DFT results

According to r2SCAN ΔSCF on HSE06 geometries, a Zr atom (bonded to 5 O at 1.94 to 2.25 Å and 1 Si at 2.88 Å; 2.0 Å from the defect's centre; 1.2 Å into the amorphous Hf0.5Zr0.5O2 from the interface) at an O vacancy (charge 0; 0.3 Å into the amorphous Hf0.5Zr0.5O2 from the interface) in a stack of amorphous SiO₂ with an amorphous Hf₀.₅Zr₀.₅O₂ overlayer (remark: atoms' shifts narrowly missed their lab check; one small model of the interface) has a Zr 3d BE shift (reference: mean peak position inside the amorphous Hf₀.₅Zr₀.₅O₂, defect absent) of -0.43 eV.

At the r2SCAN ΔSCF level, a H interstitial defect paired with a vacancy on the Zr sublattice in zircon-type ZrSiO₄ (charge -1, atom: Zr with 7 O at 1.98 to 2.24 Å, 3.6 Å from the defect) (remark: such values missed their lab check, which had only other elements) shows a Zr 3d binding energy shift with respect to the pristine bulk of -0.46 eV, an initial-state Zr 3d binding-energy shift with respect to the pristine crystal of -0.54 eV and a core-hole screening component of the zirconium 3d XPS chemical shift vs. the defect-free crystal of 0.08 eV.

At the LAK ΔSCF on r2SCAN geometries level, a Zr atom (bonded to 6 O at 2.04 to 2.26 Å and 1 F at 2.21 Å; bonded to the added F; 3.4 Å into the monoclinic ZrO2(010) from the electrode's outer plane) at interstitial F (2.1 Å into the monoclinic ZrO2(010) from the electrode's outer plane) in a stack of monoclinic ZrO₂(010) slab contacted on both sides by TiN(001), with a surplus of 5.5 O atoms nm⁻² (remark: atoms' shifts narrowly missed their lab check; one small model of the interface; includes a wider rearrangement of the stack; without the defect, a final state screened by an electron from the metal, up to 1 eV under the poorly screened one; a final state screened by an electron from the metal, up to 1 eV under the poorly screened one) shows a change in the same atom's Zr 3d binding energy on introducing the defect of 0.29 eV.

At the PBEsol ΔSCF on HSE06 geometries level, a Zr atom (bonded to 7 O at 2.03 to 2.60 Å; 2.4 Å from the defect's centre; 3.9 Å into the amorphous ZrO2 from the interface) at an O vacancy (charge 0; 4.1 Å into the amorphous ZrO2 from the interface) in a stack of amorphous Al₂O₃ with an amorphous ZrO₂ overlayer (remark: atoms' shifts narrowly missed their lab check; one small model of the interface; includes a wider rearrangement of the stack) shows a Zr 3d BE shift (reference: mean peak position inside the amorphous ZrO₂, defect absent) of -1.20 eV, an initial-state contribution to the Zr 3d core-level shift relative to the mean line position inside defect-free amorphous ZrO₂ of -0.54 eV and a final-state shift ΔEFS(Zr 3d) vs. the mean line inside a-ZrO₂ without the defect of -0.66 eV.

At the PBEsol ΔSCF on r2SCAN geometries level, a Zr atom occupying a Ga lattice site paired with a N atom occupying an O lattice site in monoclinic gallia (charge 0, on the O site with 4 Ga at 1.87 to 2.07 Å and the Ga site with 6 O at 1.94 to 2.07 Å, atom: Zr with 5 O at 2.02 to 2.23 Å and 1 N at 2.11 Å, part of the defect) (remark: such values missed their lab check, which had only other elements) shows a Zr 3d XPS chemical shift vs. Zr on the Ga site (q = +1) of -0.84 eV.

According to HSE06 ΔSCF on r2SCAN geometries, a La atom occupying a Zr lattice site paired with a C atom occupying an O lattice site in monoclinic zirconium oxide (space group No. 14) (charge -1, on the O site with 4 Zr at 2.15 to 2.27 Å, atom: Zr with 6 O at 2.04 to 2.40 Å and 1 C at 2.10 Å, 2.1 Å from the defect) (remark: such values missed their lab check, which had only other elements) has a Zr 3d binding energy shift with respect to the pristine bulk of -1.39 eV.

At the HSE06 ΔSCF on r2SCAN geometries level, a Zr atom occupying an Al lattice site paired with a Zr atom occupying an Al lattice site in alpha-aluminium oxide (charge 0, atom: Zr with 6 O at 2.07 to 2.17 Å and 1 Zr at 2.61 Å, part of the defect) (remark: such values missed their lab check, which had only other elements; the ground state's spin is unsure; less sure, as charge may have moved towards the hole) shows a Zr 3d XPS chemical shift vs. Zr on the Al site (q = +1) of -3.53 eV.